First-principles data

1. CsCl-type ScIr: fully quasi-harmonic phonons in HSE06 (with r2SCAN's k-mesh correction) α_V/3 (300 K, full QHA, HSE06) 7.2 10⁻⁶/K